Relaxed structures from a DFT study of these cases:
- a Si dangling bond (backed by one Ge, one O and one Si) with added O near the interface of HfO2/SiO2 on Si0.5Ge0.5(001) strained to Si
- a Si dangling bond (backed by one Ge, one O and one Si) near the interface of HfO2/SiO2 on Si0.5Ge0.5(001) strained to Si

They can include metastable forms and reference structures, such as a clean host or a free molecule. Learned potentials proposed many of the starting structures, and made any amorphous part.

A periodic cell (Ge40H3Hf33O131Si82, charge -1), relaxed in HSE06:
289
Lattice="10.8885 0 0 0 10.8885 0 1.0953 -0.3708 38.3968" pbc="T T T"
O 2.857 2.735 0.045
O 8.32 8.118 0.071
Si 9.475 9.256 0.119
Si 4.045 3.844 0.16
Si 1.981 7.044 0.222
Si 4.04 9.431 0.204
Si 1.611 1.72 0.282
Si 7.22 6.959 0.333
Si 7.492 1.793 0.422
Si 9.12 3.6 0.431
Si 0.214 8.095 1.413
Si 8.496 0.032 1.549
Si 2.849 0.08 1.485
Si 5.658 2.74 1.534
Ge 5.607 8.22 1.506
Si 3.039 5.484 1.557
Ge 0.077 2.789 1.667
Si 8.315 5.4 1.661
Si 4.265 1.373 2.888
Si 9.77 6.781 2.901
Ge 1.548 9.505 2.858
Ge 7.024 9.598 2.91
Ge 6.936 4.085 3.046
Ge 1.559 4.198 2.952
Ge 4.326 6.837 3.007
Ge 9.757 1.309 3.093
Si 8.395 8.161 4.249
Si 5.594 0.02 4.309
Si 2.924 2.741 4.267
Si 2.931 8.222 4.327
Si 8.365 2.732 4.391
Si 0.172 5.491 4.373
Ge 0.271 10.829 4.425
Ge 5.643 5.483 4.472
Ge 6.981 1.355 5.724
Ge 1.569 6.85 5.718
Ge 9.679 9.49 5.747
Si 4.282 9.555 5.735
Ge 1.627 1.41 5.767
Ge 4.191 4.086 5.763
Si 9.73 4.1 5.751
Ge 7.082 6.878 5.785
Si 8.359 0.015 7.117
Ge 5.621 2.736 7.145
Si 11.068 2.738 7.134
Si 2.894 5.502 7.141
Si 5.627 8.204 7.137
Si 2.972 0.028 7.15
Si 8.409 5.455 7.154
Ge 11.083 8.169 7.178
Si 9.706 1.361 8.488
Ge 1.559 4.116 8.526
Ge 7.008 4.119 8.547
Si 4.271 6.824 8.5
Ge 7.026 9.55 8.537
Ge 4.275 1.39 8.602
Ge 9.712 6.809 8.608
Ge 1.583 9.578 8.555
Si 11.022 0.021 9.897
Si 8.358 2.684 9.886
Si 5.574 5.462 9.899
Si 2.972 8.186 9.904
Ge 5.69 0.033 9.997
Si 2.951 2.827 9.954
Ge 11.092 5.439 10.016
Si 8.369 8.212 9.975
Ge 1.544 1.406 11.204
Ge 9.635 4.031 11.33
Ge 6.938 6.816 11.275
Ge 7.054 1.417 11.441
Si 4.306 4.146 11.391
Ge 1.629 6.866 11.35
Ge 4.305 9.525 11.362
Si 9.712 9.58 11.352
Si 2.921 0.1 12.588
Si 8.222 5.401 12.643
Ge 11.07 2.682 12.707
Si 11.08 8.212 12.677
Si 8.389 -0.009 12.83
Si 5.628 2.776 12.811
Si 3.005 5.546 12.779
Ge 5.692 8.176 12.84
Si 9.635 6.774 13.837
Ge 1.597 4.132 14.022
Ge 1.619 9.611 13.979
Si 4.255 1.344 14.074
Ge 9.755 1.313 14.239
Ge 6.951 4.139 14.276
Ge 4.244 6.903 14.343
Ge 7.094 9.542 14.349
Si 10.826 5.314 15.175
Si 2.678 2.533 15.349
Si 3.354 8.867 15.424
Si 5.141 10.484 15.387
Si 0.572 0.203 15.47
Si 8.695 3.014 15.47
Si 8.336 7.786 15.496
Si 5.872 5.814 15.655
O 1.592 1.42 15.826
O 9.797 4.192 15.828
O 7.103 6.834 15.968
O 0.525 6.335 16.315
O 3.129 3.276 16.714
H 5.376 0.057 16.784
O 8.18 2.277 16.824
O 9.306 7.898 16.811
O 2.715 8.895 16.944
O 11.298 10.301 16.887
O 5.215 5.519 17.111
Si 10.549 7.079 17.489
Si 1.434 9.42 17.811
O 6.588 3.676 18.244
Si 2.656 3.362 18.27
O 0.599 8.12 18.279
Si 7.918 2.762 18.358
O 1.154 3.999 18.395
O 10.085 5.879 18.441
Si 5.383 4.713 18.503
O 9.337 3.424 18.795
O 2.68 1.883 18.886
O 3.901 4.189 18.921
Si 10.59 4.452 19.031
O 1.968 10.259 19.065
O 7.446 1.567 19.307
O 5.924 5.598 19.747
Si 2.052 0.779 19.88
O 11.426 1.277 20.206
O 8.092 7.866 20.378
O 6.585 10.212 20.412
Si 7.497 0.641 20.636
O 10.785 4.647 20.602
O 9.086 0.307 20.782
O 2.889 0.626 21.224
Si 6.437 5.06 21.218
O 7.876 4.375 21.334
Hf 6.343 8.462 21.26
Si 10.376 1.033 21.391
Si 8.986 7.982 21.704
O 5.306 4.046 21.805
O 10.295 8.806 21.881
O 7.073 1.319 22.021
O 3.414 5.813 21.956
O 6.433 6.454 22.035
Hf 9.716 4.46 22.194
O 10.063 2.406 22.262
O 1.793 7.86 22.268
O 4.475 8.257 22.251
O 2.852 3.192 22.523
Si 3.92 4.384 22.547
O 9.217 6.54 22.484
O 10.992 0.21 22.64
Si 3.211 7.269 22.629
O 7.72 8.594 22.708
O 5.024 -0.209 23.041
Hf 3.257 0.992 23.136
Hf 0.746 9.181 23.35
O 11.287 4.821 23.492
O 2.575 9.973 23.684
Hf 7.555 6.627 23.845
Hf 6.492 0.917 23.877
O 1.598 1.795 24.052
O 4.902 2.153 24.056
O 3.823 4.661 24.188
O 6.477 4.944 24.237
Hf 10.465 1.515 24.281
O 3.386 7.248 24.311
O 8.435 2.005 24.391
O 8.869 4.85 24.361
Hf 4.533 9.218 24.395
Hf 1.861 3.797 24.479
O 5.894 7.563 24.58
O 11.516 7.789 24.872
Hf 10.454 6.005 25.099
O 10.65 10.591 25.069
O 8.812 7.442 25.214
O 6.312 10.136 25.151
Hf 7.529 3.578 25.4
Hf 5.04 5.881 25.368
O 3.754 0.389 25.456
O 11.016 3.072 25.591
O 1.412 5.488 25.791
O 6.585 1.648 25.929
Hf 4.543 2.221 26.122
O 2.711 3.03 26.236
Hf 2.184 7.339 26.277
O 3.715 8.795 26.298
O 5.601 4.015 26.374
O 6.769 6.217 26.707
O 3.759 6.06 26.858
O 8.631 9.747 26.902
Hf 6.849 -0.254 27.049
O 9.843 5.968 26.996
Hf 10.55 10.423 27.095
O 1.476 0.769 27.204
Hf 8.326 7.558 27.175
O 1.276 9.093 27.175
Hf 3.046 10.463 27.211
O 8.01 3.714 27.304
O 9.954 1.448 27.371
Hf 0.947 2.709 27.465
O 4.718 0.853 27.739
O 6.492 8.816 27.89
Hf 6.527 4.875 28.274
O 1.946 6.897 28.378
O 9.979 7.905 28.413
O 7.293 1.073 28.543
O 10.409 3.868 28.568
Hf 8.893 2.45 28.724
O 2.25 3.786 28.655
Hf 3.369 5.48 28.816
O 4.917 3.619 28.859
O 8.054 6.121 28.936
Hf 9.987 5.817 29.099
O 5.224 6.373 29.187
O 2.804 9.67 29.176
O 10.661 10.311 29.204
Hf 0.859 8.486 29.287
Hf 5.617 1.807 29.553
O 0.964 1.843 29.727
Hf 5.772 8.323 29.712
O 7.319 3.405 29.773
O 5.406 10.448 30.037
O 3.745 1.461 30.269
Hf 2.405 2.958 30.516
O 11.117 6.908 30.461
O 9.3 1.832 30.627
O 2.912 5.112 30.712
O 7.391 8.211 30.693
Hf 3.58 10.318 30.849
Hf 10.929 0.459 30.91
O 9.574 4.605 31.112
O 4.408 8.433 31.227
O 0.984 9.328 31.207
O 5.896 2.43 31.609
Hf 7.963 3.191 31.734
O 1.975 0.799 31.968
O 1.114 3.66 31.999
Si 10.629 4.455 32.309
Si 7.749 8.385 32.252
O 3.56 3.375 32.382
O 7.113 4.881 32.425
Hf 11.203 7.829 32.44
O 9.209 7.825 32.506
O 9.924 0.045 32.617
O 2.429 7.188 32.613
O 7.502 9.922 32.665
Hf 2.552 5.162 32.776
Si 4.861 2.571 32.854
O 7.87 1.675 33.001
O 11.275 5.778 32.956
O 6.551 7.558 33.074
O 3.274 9.814 33.058
Si 8.46 0.208 33.262
Si 2.782 0.44 33.344
O 4.271 1.119 33.284
O 4.775 5.925 33.28
Hf 4.103 7.926 33.274
O 9.839 3.536 33.425
Si 6.421 5.912 33.414
O 5.457 3.3 34.191
O 11.229 8.678 34.251
O 1.953 0.739 34.664
O 2.48 5.178 34.749
O 7.231 5.823 34.833
O 8.309 0.027 34.891
Si 10.033 3.397 35.072
O 3.474 7.595 35.151
O 11.552 2.847 35.444
O 8.842 2.471 35.615
O 9.676 4.874 35.609
O 9.312 7.428 35.583
O 3.521 2.502 35.695
Si 5.144 2.765 35.705
Si 10.806 8.107 35.679
O 6.236 1.546 35.841
Si 1.995 1.913 35.781
Si 8.533 6.026 35.783
Si 2.494 6.435 35.75
Si 7.845 1.213 35.876
O 11.882 6.968 36.07
O 10.847 9.191 36.929
O 5.478 3.759 36.961
O 1.911 1.207 37.24
O 2.915 5.867 37.223
O 7.917 5.951 37.288
O 8.15 0.756 37.39
H 5.734 9.609 37.358
H 10.7 3.654 37.504
O 4.007 7.949 38.209
